Simulation summary

Task: estimate the r2SCAN meta-GGA result for the point defect Hg_Zn in Zn3Si3WO12 (R3) (1 of 6 replaced).
Answer: energy of substitution 2.75 eV

Q: What does HSE06 hybrid DFT give for P substituting for O (site 1 of 4) in CaGa4O7 (C2/c) (1 in 14) (remark: doubtful: it includes the strain energy of another functional's geometry)?
A: The energy of substitution is 5.69 eV.

Task: estimate the DFT (PBEsol) result for the point defect Ga_Zn in La2FeZnC (P4/mmm) (1 of 6 replaced) (remark: doubtful).
Answer: energy of substitution -0.49 eV

Task: estimate the r2SCAN+D3(BJ)-ATM result for the point defect Hf_Sc in ScCuZrSe4 (Imma) (1 of 4 replaced).
Answer: energy of substitution 0.92 eV

Q: What does BEEF-vdW give for the point defect Fe_Mn in MnAu3Cu4 (Pmma) (1 of 4 replaced) (remark: doubtful: it includes the strain energy of another functional's geometry)?
A: The energy of substitution is 0.60 eV.

Q: What does r2SCAN meta-GGA give for Mn substituting for Nb in tetragonal YNbO4 (I41/a) (1 in 10)?
A: The energy of substitution is 5.19 eV.

Task: estimate the r2SCAN meta-GGA result for the point defect Hg_Ga (next to 1 As and 3 P) in Ga3P2As (P6_3mc) (1 of 24 replaced).
Answer: energy of substitution 1.97 eV

Task: estimate the DFT-LDA result for the point defect Ga_Zn (site 1 of 2) in ordered Mg0.2Zn0.8 (C2/m) (1 of 24 replaced) (remark: doubtful: it includes the strain energy of another functional's geometry).
Answer: energy of substitution -0.08 eV

Q: What does HSE06 hybrid DFT give for the point defect Ge_Si in YPt2Si (Pnma) (1 of 8 replaced)?
A: The energy of substitution is 0.51 eV.

Q: What does r2SCAN+D3(BJ) give for the point defect O_S (site 2 of 3) in Cu2ZnSnS3Se (P1) (1 of 12 replaced) (remark: doubtful: it includes the strain energy of another functional's geometry)?
A: The energy of substitution is -0.32 eV.

Task: estimate the SOGGA result for the point defect In_Ga (site 1 of 3) in Ga3Al3AsSb5 (Pm) (1 of 6 replaced).
Answer: energy of substitution 0.15 eV

Q: What does DFT (PBEsol) give for the point defect Au_Ag (site 1 of 2) in BeAg2SiTe4 (I-4) (1 of 16 replaced)?
A: The energy of substitution is 0.22 eV.

Q: What does AM05 give for the point defect Tl_Cd (site 3 of 5) in Cd5ZnS5Te (P3m1) (1 of 20 replaced) (remark: doubtful: it includes the strain energy of another functional's geometry)?
A: The energy of substitution is 1.44 eV.

Q: What does DFT (PBEsol) give for Ta substituting for Nb in NbRuCo4 (F-43m) (1 in 4)?
A: The energy of substitution is -0.19 eV.

Task: estimate the HSE06 hybrid DFT result for the point defect Sc_Ta (14-fold site) in Ta8V (I4/mmm) (1 of 24 replaced) (remark: doubtful: it includes the strain energy of another functional's geometry).
Answer: energy of substitution 0.73 eV

Task: estimate the DFT (PBEsol) result for the point defect O_N (site 1 of 2) in Mn2N (P-31m) (1 of 9 replaced).
Answer: energy of substitution -0.03 eV

Q: What does PET-OMat-S (machine-learned potential) give for the point defect Si_Bi in La7Bi2SbN2 (I4/mmm) (1 of 4 replaced)?
A: The energy of substitution is 1.05 eV.

Task: estimate the DFT (PBEsol) result for the point defect Bi_Si in alpha-quartz SiO2 (P3_221) (1 of 9 replaced).
Answer: energy of substitution 7.32 eV

Task: estimate the HSE06 hybrid DFT result for Al substituting for As in SrIr2As2 (I4/mmm) (1 in 10).
Answer: energy of substitution -0.45 eV

Task: estimate the r2SCAN+SOC result for N substituting for Te in Zr5Te4 (I4/m) (1 in 12) (remark: doubtful: it includes the strain energy of another functional's geometry).
Answer: energy of substitution 0.56 eV

Q: What does r2SCAN meta-GGA give for Rb substituting for K (site 2 of 3) in K3WO3F3 (R3) (1 in 12)?
A: The energy of substitution is 0.24 eV.

Q: What does DFT (PBEsol) give for the point defect As_O (4-fold site) in Ca2SnO4 (Pbam) (1 of 16 replaced)?
A: The energy of substitution is 6.41 eV.

Q: What does r2SCAN meta-GGA give for the point defect Sn_Sb in Sr3BSbO3 (P6_3/mmc) (1 of 6 replaced)?
A: The energy of substitution is 2.31 eV.

Q: What does HSE06 hybrid DFT give for C substituting for N in Sc3InN2 (P63/mmc) (1 in 12)?
A: The energy of substitution is 2.39 eV.